Calculated properties

r2SCAN + transition-state theory gives hydrogen interstitial defect in amorphous In-Sn-Zn oxide of metal composition In:Sn:Zn = 1:1:1 (150-atom cell, configuration 6) (remark: a learned potential made the glass; the activation energy is too high, to judge by measurements on In-Ga-Zn oxides) a log10 of the defect diffusion coefficient in cm²/s for charge state +1 at 100 °C of -18.3, a log10 of the defect diffusion coefficient in cm²/s for charge state +1 at 200 °C of -14.8, a log10 of the defect diffusion coefficient in cm²/s for charge state +1 at 300 °C of -12.4 and a log10 of the defect diffusion coefficient in cm²/s for charge state +1 at 400 °C of -10.8.

HSE06 (relaxed in HSE06) + transition-state theory with r2SCAN prefactors predicts that V_O in a-InGaZnO4 (cooling rate 270 K/ps) (168-atom cell, configuration 8) (remark: a learned potential made the glass; not checked against measurements; corrected for the glass's own relaxation) has a log10 of the defect diffusion coefficient in cm²/s for charge state +2 at 100 °C of -17.0, a log10 of the defect diffusion coefficient in cm²/s for charge state +2 at 200 °C of -13.8, a log10 of the defect diffusion coefficient in cm²/s for charge state +2 at 300 °C of -11.8 and a log10 of the defect diffusion coefficient in cm²/s for charge state +2 at 400 °C of -10.4.